First-principles data

formula  symmetry  system  theory  remark  result  expt.
(1 0 0) TaNi5 surface  Cmmm, #65  3.6 Å thick layer  hybrid DFT (HSE06)  -  near-Fermi-level density of states (DOS, window half-width ≈ 0.2 eV) 0.556 states/eV per atom  -
(1 0 0) CaPdPtGe2 surface  I-4m2, #119  8.6 Å thick layer  MGGAC  -  near-Fermi-level density of states (DOS, window half-width ≈ 0.2 eV) 0.481 states/eV per atom  -
Ag3Sn  -  film with its surfaces parallel to the (0001) planes, approx. thickness 7 Å, In instead of the outermost Sn  LDA (VWN)  doubtful  near-Fermi-level density of states (DOS, window half-width ≈ 0.2 eV) 0.514 states/eV per atom  -
(1 1 0) CoSn4 surface  I4_1/acd, #142  6.5 Å thick layer  DFT (r2SCAN)  doubtful  near-Fermi-level density of states (DOS, window half-width ≈ 0.2 eV) 0.642 states/eV per atom  -
Fe5Ir  P4/mmm  -  HISS  -  near-Fermi-level density of states (DOS, window half-width ≈ 0.2 eV) 0.334 states/eV per atom; spin polarisation in the vicinity of the Fermi level -38.39 %; maximum local spin moment 3.401 μ_B  -
VRh3  Pm-3m  (311) surface, 5.7 Å film  DFT (r2SCAN)  -  near-Fermi-level density of states (DOS, window half-width ≈ 0.2 eV) 1.023 states/eV per atom  -
Cr4Ni  Fmmm  (010) surface, 7.7 Å film  DFT-LDA  -  near-Fermi-level density of states (DOS, window half-width ≈ 0.2 eV) 1.179 states/eV per atom  -
Ge3Te4  R-3m, #166  2D form, 2 layers thick  r2SCAN+rVV10  doubtful  near-Fermi-level density of states (DOS, window half-width ≈ 0.2 eV) 0.565 states/eV per atom  -
Au3Cu  I4/mmm  (100) surface, 9.9 Å film  r2SCAN+SOC  -  near-Fermi-level density of states (DOS, window half-width ≈ 0.2 eV) 0.253 states/eV per atom  -
NbMo  -  film with its surfaces parallel to the (110) planes, approx. thickness 9 Å, Ta instead of the outermost Nb  hybrid DFT (HSE06)  -  near-Fermi-level density of states (DOS, window half-width ≈ 0.2 eV) 0.702 states/eV per atom  -
Ti2WCo3Ge3  Amm2, #38  -  DFT (r2SCAN)  -  near-Fermi-level density of states (DOS, window half-width ≈ 0.2 eV) 0.560 states/eV per atom; spin polarisation in the vicinity of the Fermi level -0.48 %; maximum local spin moment 0.950 μ_B  -
La2IrPd  P4/mmm  (110) surface, 5.0 Å film  BLYP  doubtful  near-Fermi-level density of states (DOS, window half-width ≈ 0.2 eV) 0.513 states/eV per atom  -
(10-10) W2Co3Ni3 surface  R32, #155  5.8 Å thick layer  DFT (PBEsol)  -  near-Fermi-level density of states (DOS, window half-width ≈ 0.2 eV) 1.174 states/eV per atom; spin polarisation in the vicinity of the Fermi level -17.54 %; maximum local spin moment 1.282 μ_B  -
(1 0 0) YAu2Ga2 surface  P4/nmm, #129  8.5 Å thick layer  DFT (r2SCAN)  doubtful: the cells may differ in a second way, such as a distortion that only some of them made, so their differences needn't come from the stated change  near-Fermi-level density of states (DOS, window half-width ≈ 0.2 eV) 0.391 states/eV per atom  -
YMn2Si2  I4/mmm, #139  -  DFT (r2SCAN)  -  near-Fermi-level density of states (DOS, window half-width ≈ 0.2 eV) 0.499 states/eV per atom; spin polarisation in the vicinity of the Fermi level -34.49 %; maximum local spin moment 2.213 μ_B  ordered moment 2.4 μB (for Mn)
HfIrSn  -  film with its surfaces parallel to the (110) planes, thickness t ≈ 9 Å  DFT (r2SCAN)  -  near-Fermi-level density of states (DOS, window half-width ≈ 0.2 eV) 0.874 states/eV per atom  -
Hf2ZrTiN4  R-3m, #166  -  r2SCAN+rVV10  -  near-Fermi-level density of states (DOS, window half-width ≈ 0.2 eV) 0.329 states/eV per atom  -
(0 1 0) TiCoP surface  Pnma, #62  7.0 Å thick layer  r2SCAN+rVV10  -  near-Fermi-level density of states (DOS, window half-width ≈ 0.2 eV) 0.833 states/eV per atom  -
(1 0 0) CaIrPtSi2 surface  P4/nmm, #129  4.1 Å thick layer  DFT (PBEsol)  -  near-Fermi-level density of states (DOS, window half-width ≈ 0.2 eV) 0.335 states/eV per atom  -
iron (Fe)  -  film with its surfaces parallel to the (0001) planes, approx. thickness 8 Å, In instead of the outermost Fe  DFT-LDA  -  near-Fermi-level density of states (DOS, window half-width ≈ 0.2 eV) 1.044 states/eV per atom; spin polarisation in the vicinity of the Fermi level -3.27 %; maximum local spin moment 0.683 μ_B  -
Ca2Ag  I4/mcm, #140  -  DFT (PBEsol)  -  near-Fermi-level density of states (DOS, window half-width ≈ 0.2 eV) 0.771 states/eV per atom; Voigt–Reuss–Hill shear modulus 13.53 GPa; aggregate Young's modulus Y (VRH) 35.55 GPa; C11 51.48 GPa; C12 24.18 GPa; C13 22.93 GPa  -
Rh2Ge  -  (100) film, about 11 Å thick, with Ir for the outermost Rh  optB86b-vdW  -  near-Fermi-level density of states (DOS, window half-width ≈ 0.2 eV) 0.893 states/eV per atom  -
(10-10) ScAgGe surface  P-62m, #189  7.9 Å thick layer  DFT (r2SCAN)  -  near-Fermi-level density of states (DOS, window half-width ≈ 0.2 eV) 0.513 states/eV per atom  -
(10-10) Ti3Ir2Zn3 surface  P-62m, #189  12.0 Å thick layer  rev-vdW-DF2  -  near-Fermi-level density of states (DOS, window half-width ≈ 0.2 eV) 0.791 states/eV per atom  -
palladium silicide (Pd2Si)  P4/nmm, #129  (1 0 0) slab, 9.3 Å thick layer  DFT-LDA  -  near-Fermi-level density of states (DOS, window half-width ≈ 0.2 eV) 0.299 states/eV per atom  -
SnSeTe  Pnma  (110) surface, 7.8 Å film  DFT (PBEsol)  -  near-Fermi-level density of states (DOS, window half-width ≈ 0.2 eV) 0.399 states/eV per atom  -
(0001) La2Pt6Zn surface  P-3m1, #164  18.2 Å thick layer  DFT (r2SCAN)  -  near-Fermi-level density of states (DOS, window half-width ≈ 0.2 eV) 0.269 states/eV per atom  -
(1 0 0) Rh3Cu surface  I4/mmm, #139  5.6 Å thick layer  optB88-vdW  doubtful  near-Fermi-level density of states (DOS, window half-width ≈ 0.2 eV) 1.700 states/eV per atom  -
(11-20) Ru2Rh2Co3 surface  R3m, #160  6.5 Å thick layer  vdW-DF2  -  near-Fermi-level density of states (DOS, window half-width ≈ 0.2 eV) 1.363 states/eV per atom; spin polarisation in the vicinity of the Fermi level -21.17 %; maximum local spin moment 1.853 μ_B  -
(1 0 0) Hf2WGa2 surface  P4/mbm, #127  6.9 Å thick layer  DFT (PBEsol)  -  near-Fermi-level density of states (DOS, window half-width ≈ 0.2 eV) 0.817 states/eV per atom  -
(0 0 1) Ru3Rh2CoAl6 surface  Immm, #71  18.8 Å thick layer  WC  -  near-Fermi-level density of states (DOS, window half-width ≈ 0.2 eV) 0.453 states/eV per atom  -
Mg3YCu3  P63/m  (0001) surface, 6.5 Å film  DFT (r2SCAN)  doubtful  near-Fermi-level density of states (DOS, window half-width ≈ 0.2 eV) 0.456 states/eV per atom  -